r2SCAN+rVV10 with HSE06 band edges run on Fm-3m Rh(100) on Fd-3m Si(100) (remark: this method failed a lab check: a barrier's change between two metals on one substrate) finished: E_c − E_F at the interface = 0.58 eV, E_F − E_v at the interface = 0.54 eV; vs expt.: Rh on Si: Schottky barrier for electrons 0.72 eV (300 K, n-type)
r2SCAN+rVV10 with HSE06 band edges run on Fm-3m LaMg3(110) on P63mc CdS(11-20) (remark: this method failed a lab check: a barrier's change between two metals on one substrate) finished: E_c − E_F at the interface = -0.15 eV, E_F − E_v at the interface = 2.34 eV
r2SCAN with HSE06 band edges run on CdZnTe2(001) contacted by Gd (remark: this method failed a lab check: a barrier's change between two contacts on one III–V crystal; this method failed a lab check: a barrier's change between two nitrides or other such compounds on Si or Ge; 4f levels left out) finished: E_c − E_F at the interface = 0.38 eV, E_F − E_v at the interface = 1.10 eV
r2SCAN+rVV10 with HSE06 band edges run on Imm2 Cu2SnTe3(121) on P63/mmc BaNiO3(10-10) (remark: this method failed a lab check: a barrier's change between two metals on one substrate) finished: E_c − E_F at the interface = 0.53 eV, E_F − E_v at the interface = 2.66 eV
r2SCAN+rVV10 with HSE06 band edges run on PtTe2(0001)/AlF3(01-12) Schottky contact (remark: this method failed a lab check: a barrier's change between two metals on one substrate) finished: E_c − E_F at the interface = 2.00 eV, E_F − E_v at the interface = 8.74 eV
r2SCAN+rVV10 with HSE06 band edges run on hexagonal C(0001)/monoclinic HfO2(10-1) Schottky contact (remark: this method failed a lab check: a barrier's change between two metals on one substrate) finished: E_c − E_F at the interface = 2.71 eV, E_F − E_v at the interface = 2.95 eV; vs expt.: the interface of C with HfO2: conduction band offset 2.7 eV (in size, 120 C ALD film on H-terminated diamond), valence band offset 2.6 eV (C's edge is the higher, 120 C ALD film on H-terminated diamond)
r2SCAN+rVV10 with HSE06 band edges run on Rh(111)–corundum-type Ga2O3(11−20) interface finished: E_c − E_F at the interface = 1.30 eV
HSE run on In in place of Si at the interface of Y3Si5(0001) on Si(111), 1.3×10¹⁴ per cm² (remark: a nearly equal site gives another shift; an idealized interface; the same calculation in r2SCAN failed its lab check) finished: n-type Schottky barrier Φ_Bn = 0.44 eV, p-type Schottky barrier height = 0.71 eV
r2SCAN+rVV10 with HSE06 band edges run on CrSb(10-10)/CaMg2N2(10-11) Schottky contact (remark: this method failed a lab check: a barrier's change between two metals on one substrate) finished: E_c − E_F at the interface = 1.54 eV, E_F − E_v at the interface = 1.77 eV
r2SCAN+rVV10 with HSE06 band edges run on TaO2(110)/Ge(100) Schottky contact (remark: this method failed a lab check: a barrier's change between two metals on one substrate) finished: E_c − E_F at the interface = 0.89 eV, E_F − E_v at the interface = -0.22 eV
r2SCAN with HSE06 band edges run on O-terminated diamond(001) contacted by Nb2AlC (remark: this method failed its lab check) finished: E_c − E_F at the interface = 3.51 eV, E_F − E_v at the interface = 1.79 eV
r2SCAN+rVV10 with HSE06 band edges run on Ga(010)–AlF3(10−10) interface finished: E_c − E_F at the interface = 2.24 eV
r2SCAN with HSE06 band edges run on β-Ga2O3(100) contacted by Sb (remark: this method failed its lab check) finished: E_c − E_F at the interface = 0.67 eV, E_F − E_v at the interface = 3.51 eV
r2SCAN with HSE06 band edges run on AlGaN2(0001) contacted by α-FeSi2 (remark: this method failed its lab check) finished: E_c − E_F at the interface = 1.70 eV, E_F − E_v at the interface = 2.48 eV
r2SCAN with HSE06 band edges run on CdSe(0001) contacted by Zr (remark: this method failed a lab check: a barrier's change between two contacts on one III–V crystal; this method failed a lab check: a barrier's change between two nitrides or other such compounds on Si or Ge) finished: E_c − E_F at the interface = -0.65 eV, E_F − E_v at the interface = 2.07 eV
r2SCAN with hybrid band edges run on a-Nb0.7Y0.3O2.2/InGaAs2 interface (remark: a learned potential made the glass; this method failed its lab check) finished: ΔE_c (Nb0.7Y0.3O2.2 minus InGaAs2) = 1.833 eV, ΔE_v (barrier for holes from InGaAs2 into Nb0.7Y0.3O2.2) = 3.016 eV
r2SCAN+rVV10 with HSE06 band edges run on 1L MoS2 in contact with Au(110) (remark: this method failed a lab check: a barrier's change between two contacts, against spectra) finished: E_c − E_F at the interface = 0.48 eV, E_F − E_v at the interface = 1.597 eV
r2SCAN with HSE06 band edges run on La4Rh3 on CdTe(001) (remark: this method failed its lab check) finished: E_c − E_F at the interface = -0.29 eV, E_F − E_v at the interface = 1.53 eV
r2SCAN with HSE06 band edges run on Si(001) contacted by Co2Si finished: E_c − E_F at the interface = 0.54 eV, E_F − E_v at the interface = 0.58 eV
r2SCAN with HSE06 band edges run on GaAs(001) contacted by ZrSi2 (remark: this method failed a lab check: a barrier's change between two contacts on one III–V crystal; this method failed a lab check: a barrier's change between two nitrides or other such compounds on Si or Ge) finished: E_c − E_F at the interface = 0.61 eV, E_F − E_v at the interface = 0.61 eV
r2SCAN+rVV10 with HSE06 band edges run on 1L GeS in contact with VSe2 (remark: this method failed a lab check: a barrier's change between two contacts, against spectra) finished: E_c − E_F at the interface = 1.845 eV, E_F − E_v at the interface = 0.554 eV
r2SCAN+rVV10 with HSE06 band edges run on PdCoO2(01-12)/CdBr2(0001) [4H polytype] Schottky contact (remark: this method failed a lab check: a barrier's change between two metals on one substrate) finished: E_c − E_F at the interface = 0.70 eV, E_F − E_v at the interface = 3.19 eV
r2SCAN with HSE06 band edges run on Si(110) contacted by TaGe2 finished: E_c − E_F at the interface = 0.53 eV, E_F − E_v at the interface = 0.59 eV
r2SCAN+rVV10 with HSE06 band edges run on I4/mcm W5Si3(110) on I-42d AgInSe2(110) (remark: this method failed a lab check: a barrier's change between two metals on one substrate) finished: E_c − E_F at the interface = -0.37 eV, E_F − E_v at the interface = 1.25 eV
r2SCAN+rVV10 with HSE06 band edges run on monolayer SnSe on Pb(111) (remark: this method failed a lab check: a barrier's change between two contacts, against spectra) finished: E_c − E_F at the interface = 0.552 eV, E_F − E_v at the interface = 0.994 eV
r2SCAN+rVV10 with HSE06 band edges run on AuSn4(001)/TiS2(0001) Schottky contact (remark: this method failed a lab check: a barrier's change between two metals on one substrate) finished: E_c − E_F at the interface = 0.26 eV, E_F − E_v at the interface = 0.35 eV
r2SCAN+rVV10 with HSE06 band edges run on Pm-3m LuPd(110) on P21/c Ca3WO6(10-1) (remark: this method failed a lab check: a barrier's change between two metals on one substrate) finished: E_c − E_F at the interface = 0.52 eV, E_F − E_v at the interface = 4.10 eV
r2SCAN with HSE06 band edges run on AlGaSb2(110) contacted by Co (remark: this method failed a lab check: a barrier's change between two contacts on one III–V crystal; this method failed a lab check: a barrier's change between two nitrides or other such compounds on Si or Ge) finished: E_c − E_F at the interface = 0.34 eV, E_F − E_v at the interface = 0.51 eV
r2SCAN+rVV10 with HSE06 band edges run on Cu(111)–corundum-type In2O3(11−20) interface finished: E_c − E_F at the interface = -0.46 eV
r2SCAN with HSE06 band edges run on Ge(111) contacted by MoNi3 (remark: this method failed its lab check) finished: E_c − E_F at the interface = 0.54 eV, E_F − E_v at the interface = 0.11 eV
r2SCAN+rVV10 with HSE06 band edges run on monolayer HfS2 on Mo(110) (remark: the sheet didn't stay whole; this method failed a lab check: a barrier's change between two contacts, against spectra) finished: E_c − E_F at the interface = 0.443 eV, E_F − E_v at the interface = 1.61 eV
r2SCAN+rVV10 with HSE06 band edges run on NiSb2(010)/WS2(0001) Schottky contact (remark: this method failed a lab check: a barrier's change between two metals on one substrate) finished: E_c − E_F at the interface = 0.66 eV, E_F − E_v at the interface = 0.84 eV